With ωB97X-D3(BJ), we obtain for gaseous SnI⁺ (singlet, cation of: tin monoiodide) a stockholder (Hirshfeld) charge on Sn of 0.85 e and a stockholder (Hirshfeld) charge on I of 0.15 e.

With ωB97X-D3(BJ), we obtain for gaseous SnH2(OMe2)⁺ (doublet, cation of: (dimethyl ether)dihydridotin) a stockholder (Hirshfeld) charge on Sn of 0.64 e, a Hirshfeld partial charge of each terminal H ligand at the Sn center of -0.02 e, a Hirshfeld charge on the dimethyl ether ligand of 0.41 e, a net Hirshfeld spin population at the Sn site of 0.74, a Hirshfeld spin on each terminal H bound directly to the central Sn of 0.1 and a Hirshfeld spin population on the dimethyl ether ligand of 0.06.

Calculations on gaseous Sn(OMe)⁺ (singlet, cation of: methoxotin) with ωB97X-D3(BJ) yield a stockholder (Hirshfeld) charge on Sn of 1.03 e and a Hirshfeld charge of the OMe group of -0.03 e.

With ωB97X-D3(BJ), we obtain for gaseous Sn(GeH3)Cl3⁻ (doublet, anion of: trichloro(germyl)tin) a stockholder (Hirshfeld) charge on Sn of 0.24 e, a Hirshfeld charge on the germyl ligand of -0.16 e, a Hirshfeld q_min(Cl) of -0.39 e, a most positive chlorine Hirshfeld atomic charge of -0.31 e, a net Hirshfeld spin population at the Sn site of 0.48 and a Hirshfeld spin population on the germyl ligand of 0.11.

With ωB97X-D3(BJ), we obtain for gaseous SnCl(NH2)2⁻ (singlet, anion of: diamidochlorotin) a stockholder (Hirshfeld) charge on Sn of 0.12 e, a stockholder (Hirshfeld) charge on Cl of -0.49 e and a sum of Hirshfeld atomic charges within each amido ligand of -0.31 e.

With ωB97X-D3(BJ), we obtain for gaseous Sn(OH)(OiPr)⁺ (doublet, cation of: hydroxo(isopropoxo)tin) a stockholder (Hirshfeld) charge on Sn of 0.78 e, a charge on the hydroxy group from Hirshfeld population analysis of -0.17 e, a Hirshfeld (stockholder) charge of the isopropoxy moiety of 0.39 e, a net Hirshfeld spin population at the Sn site of 0.01, a Hirshfeld ρ_s(OH ligand) of 0.01 and an isopropoxide Hirshfeld spin population of 0.98.

With ωB97X-D3(BJ), we obtain for gaseous SnMe2(NH2)2⁻ (doublet, anion of: diamidodimethyltin) (remark: the ion is at best metastable) a stockholder (Hirshfeld) charge on Sn of 0.22 e, a Hirshfeld partial charge on each Me ligand of -0.25 e, a sum of Hirshfeld atomic charges within each amido ligand of -0.36 e, a net Hirshfeld spin population at the Sn site of 0.49, a Hirshfeld N_α − N_β for each methyl ligand of 0.03 and a Hirshfeld spin population on each NH2 ligand of 0.23.

Calculations on gaseous Sn(nBu)Cl2⁻ (singlet, anion of: butyldichlorotin) with ωB97X-D3(BJ) yield a stockholder (Hirshfeld) charge on Sn of 0.11 e, a Hirshfeld charge on the butyl ligand of -0.31 e and a per-atom Cl Hirshfeld charge of -0.40 e.

Calculations on gaseous SnCp2⁺ (doublet, rearranged, cation of: bis(cyclopentadienyl)tin) with ωB97X-D3(BJ) yield a stockholder (Hirshfeld) charge on Sn of 0.52 e and a net Hirshfeld spin population at the Sn site of 0.03.

Calculations on gaseous SnBr (name: tin monobromide) with ωB97X-D3(BJ) yield a stockholder (Hirshfeld) charge on Sn of 0.23 e, a stockholder (Hirshfeld) charge on Br of -0.23 e, a net Hirshfeld spin population at the Sn site of 0.92 and a net Hirshfeld spin population at the Br site of 0.08.

Calculations on gaseous SnCl3(dmae) (name: trichloro(2-dimethylaminoethoxo)tin) with ωB97X-D3(BJ) yield a stockholder (Hirshfeld) charge on Sn of 0.56 e, a Hirshfeld q_min(Cl) of -0.22 e, a most positive chlorine Hirshfeld atomic charge of -0.19 e and a Hirshfeld charge on the 2-dimethylaminoethoxo ligand of 0.04 e.

With ωB97X-D3(BJ), we obtain for gaseous SnH2(NHMe2)⁺ (doublet, cation of: (dimethylamine)dihydridotin) a stockholder (Hirshfeld) charge on Sn of 0.56 e, a Hirshfeld partial charge of each terminal H ligand at the Sn center of -0.04 e, a Hirshfeld charge on the dimethylamine ligand of 0.51 e, a net Hirshfeld spin population at the Sn site of 0.76, a Hirshfeld spin on each terminal H bound directly to the central Sn of 0.09 and a Hirshfeld spin population on the dimethylamine ligand of 0.07.

Calculations on gaseous SnH2(NH2)⁻ (singlet, anion of: amidodihydridotin) with ωB97X-D3(BJ) yield a stockholder (Hirshfeld) charge on Sn of -0.23 e, a min. Hirshfeld charge, single terminal H on central Sn of -0.21 e, a most positive Hirshfeld partial charge on a single terminal H at the Sn centre of -0.20 e and a Hirshfeld charge of the amido ligand of -0.36 e.

Calculations on gaseous SnCl(OH)2⁺ (singlet, cation of: chlorodihydroxotin) with ωB97X-D3(BJ) yield a stockholder (Hirshfeld) charge on Sn of 1.06 e, a stockholder (Hirshfeld) charge on Cl of 0.04 e and a net charge of each hydroxo group from Hirshfeld population analysis of -0.04 e.

Calculations on gaseous SnF3(OH)⁻ (doublet, anion of: trifluoro(hydroxo)tin) with ωB97X-D3(BJ) yield a stockholder (Hirshfeld) charge on Sn of 0.45 e, a Hirshfeld q_min(F) of -0.40 e, a most positive fluorine Hirshfeld atomic charge of -0.36 e, a charge on the hydroxy group from Hirshfeld population analysis of -0.30 e, a net Hirshfeld spin population at the Sn site of 0.62 and a lowest Hirshfeld spin population among the fluorine atoms of 0.05.

Calculations on gaseous SnMe3(OSiH3) (name: trimethyl(siloxo)tin) with ωB97X-D3(BJ) yield a stockholder (Hirshfeld) charge on Sn of 0.62 e, a Hirshfeld partial charge on each Me ligand of -0.09 e and a Hirshfeld charge on the siloxo ligand of -0.34 e.